formula	system	method	remark	result
Pca2₁ Hf0.5Zr0.5O2 with 6.25% Ca on cation sites, compensated by vacancies on 3.12% of O sites	(111) film at +2% biaxial strain, one quasi-random Hf15Zr15Ca2O62 cell	r²SCAN+rVV10	-	density 7.696 g/cm³; effective polar phonon frequency 273 cm-1
otherwise hydrogen-covered silicon (001)-(2×1) surface	reaction PH3(g) → PH2* + H* (dissociative adsorption; PH2 goes to the Si atom and H to the Ge atom) at the two atoms of one dimer (bare Si and bare Ge), 2.36 nm² cell	ωB97M-V//r²SCAN+rVV10	not checked against measurements	adsorption energy before reaction (negative if bound) -1.16 eV; reaction energy (from the separated reactants to the product) -2.20 eV
elementary step CH2CHCHO* + O* → CHCHCHO* + OH* on Cu(111)	-	optB88-vdW//rev-vdW-DF2	not checked against measurements	reaction energy (each species adsorbed separately) 0.00 eV
bond scission of adsorbed SiH3F that gives SiH3* and F* on molybdenum (111)	-	harmonic transition-state theory on r²SCAN+rVV10//rev-vdW-DF2	the same calculation in rev-vdW-DF2 missed its lab check on barriers; it probably has a faster way to split; DFT didn't follow the whole path	log10 of the forward rate constant in s⁻¹ (200 °C) 11.9; log10 of the forward rate constant in s⁻¹ (300 °C) 12.1; log10 of the forward rate constant in s⁻¹ (400 °C) 12.3; log10 of the backward rate constant in s⁻¹ (300 °C, per site at unit coverages) -2.0; log10 of the reaction probability per collision from the gas (300 °C) 0.0